Calculated properties

Within MS2, 4H-metallic silver (started as P63/mmc) (remark: doubtful: it includes the strain energy of another functional's geometry) is found to have a ΔE vs. FCC of 1.92 meV per atom.